Computed values

B for Si in plane 1 (site 1, with 2 Pt and 2 Si as neighbours) at a contact of amorphous Pt0.50Si0.50 on Si, sample 3 by PET-MAD (a learned potential, unrelaxed) => energy change on segregation from the bulk 0.33 eV
Sb substituting for Ge in plane 4 (site 5, 3 Ge and 1 Si neighbors) at the a-Ti0.50(Si,Ge)0.50/Si0.5Ge0.5 interface, wide sample 6 by HSE06 with spin–orbit coupling => energy change on segregation from the bulk -0.81 eV, change in n-type Schottky barrier height -0.510 eV
sample 21 of the junction between amorphous Ti0.50(Si,Ge)0.50 and the underlying Si0.5Ge0.5 with one P atom in an interstice of the film (site 2, coordination shell of 2 Ti, 3 Ge and 2 Si) by HSE06 with spin–orbit coupling => energy change on segregation from the bulk -1.54 eV, change in n-type Schottky barrier height 0.0977 eV
a-Ti0.50(Si,Ge)0.50/Si0.5Ge0.5 interface model 6 with B_Ge in plane 3 (site 4, first shell of 2 Ge and 2 Si) by PET-MAD (a learned potential, unrelaxed) => energy change on segregation from the bulk 0.137 eV
Sn_Ge at the a-Ni0.50(Si,Ge)0.50/Si0.5Ge0.5 interface (layer 3, site 4, neighbors: 4 Si, sample 2) by PET-MAD (a learned potential, unrelaxed) => energy change on segregation from the bulk -0.168 eV
substitutional boron impurity at the amorphous-Ti0.50Si0.50-on-Si contact (sample 11, atomic plane 2, Si site 1, first shell of 1 Ti and 4 Si) by r2SCAN (VASP, relaxed) => energy change on segregation from the bulk -0.411 eV, change in n-type Schottky barrier height 0.0595 eV, excess volume introduced by the dopant -15.5 Å³
S substituting for Ge in plane 2 (site 3, 2 Ge and 2 Si neighbors) at the a-Ti0.50(Si,Ge)0.50/Si0.5Ge0.5 interface, wide sample 1 by HSE06 with spin–orbit coupling => energy change on segregation from the bulk -2.17 eV, change in n-type Schottky barrier height -0.266 eV
atom of selenium inserted among 2 Hf and 5 Si neighbours in a void of the amorphous Hf0.50Si0.50 contact film on Si (sample no. 4, site no. 3) by PET-MAD (a learned potential, unrelaxed) => energy change on segregation from the bulk 2.84 eV
S for Si in the film (site 12, with 7 Ti as neighbours) at a contact of amorphous Ti0.50Si0.50 on Si, sample 13 by PET-MAD (a learned potential, unrelaxed) => energy change on segregation from the bulk -2.14 eV
indium incorporated in the film on the silicon site surrounded by 8 titanium and 1 silicon atoms (site 8) in sample 2 of silicon contacted with amorphous Ti0.62Si0.38 by r2SCAN (VASP, relaxed, spin orbit: False) => energy change on segregation from the bulk 0.163 eV, change in n-type Schottky barrier height 0.0469 eV, excess volume introduced by the dopant 4.73 Å³
selenium in place of silicon on the film side of the interface between amorphous Ti0.50(Si,Ge)0.50 and the underlying Si0.5Ge0.5 (site 2, surrounded by 5 Ti and 2 Si, sample 4) by PET-MAD (a learned potential, unrelaxed) => energy change on segregation from the bulk -1.57 eV
a-Ti0.50Si0.50/Si (contact sample 14, dopant: Ga_Si, plane 3, site 4, NN: 4 Si) by r2SCAN (VASP, relaxed, force limit: 0.01) => energy change on segregation from the bulk -0.882 eV, change in n-type Schottky barrier height 0.296 eV, excess volume introduced by the dopant 1.29 Å³